## Bi2GaTlO6 [P-6m2]
SevenNet-0+D3(BJ) (machine-learned potential) results
lowest zone-centre optic mode frequency (negative when imaginary): 25.19 cm^-1

## half-Heusler TaFeSb [F-43m]
DFT-PBEsol results
mh* (harmonic average over directions): 0.926 m0
Hill shear modulus: 97.22 GPa
polycrystalline Young's modulus (Hill): 249.6 GPa
elastic tensor component C11: 355.3 GPa
elastic tensor component C12: 111.1 GPa

## trigonal Cd6S3Se2Te [P3m1]
SevenNet-l3i5 (machine-learned potential) results
Hill shear modulus: 13.86 GPa
polycrystalline Young's modulus (Hill): 37.81 GPa
elastic tensor component C11: 64.71 GPa
elastic tensor component C12: 39.23 GPa
elastic tensor component C13: 33.22 GPa
elastic tensor component C33: 75.59 GPa

## WPt2 [Immm]
DFT-r2SCAN results
remark: without LO-TO splitting
top zone-centre optical mode: 188 cm^-1

## cubic Na3AsSe3 [P2_13], +2.4% equibiaxial strain in (001), other strain components zero
HSE03 results
remark: doubtful: the k-points may have missed a band edge, or a crossing of bands
calculated bandgap energy: 2.72 eV

## hexagonal AgBiO2 [P6_3/mmc]
DFT-PBEsol results
volumetric mass density: 7.982 g cm⁻³
mean NN distance: 2.121 angstrom
unit-cell parameter a: 3.646 angstrom
c lattice constant: 12.61 angstrom
average nearest-neighbor distance at the 6-coordinate Bi site: 2.384 angstrom

## ordered Hf0.5Zr0.5S2, nanosheet
DFT-PBEsol results
unit-cell parameter a: 3.611 angstrom
b-axis lattice constant: 6.256 angstrom
mean NN distance: 2.530 angstrom
out-of-plane distance between the outermost atoms: 2.900 angstrom

## cubic HfIn [Pm-3m]
DFT-PBEsol results
atomic volume: 21.1 Å³ per atom

## tetragonal PbBaZr2O6 [P4/mmm], under uniaxial strain of +2% in the [100] direction, other dimensions fixed
DFT-PBEsol results
calculated bandgap energy: 3.19 eV

## tetragonal TaNiAl2 [I-4m2], -1.5% uniaxial deformation along [001]
MACE-MPA-0 (machine-learned potential) results
atomic volume: 14.7 Å³ per atom

## rhombohedral BaNi2N2O8 [R-3]
PW91 results
conduction-band effective mass: 7.00 m0

## trigonal Cd8S4Te3Se [P3m1]
PBE+D3(BJ) results
remark: doubtful: it includes the strain energy of another functional's geometry
formation energy per atom: -0.49 eV/atom